Calculated properties

According to HISS, Se3 Ta1 Tl1 (space group Pnma) has a calculated minimum direct energy gap of 1.154 eV.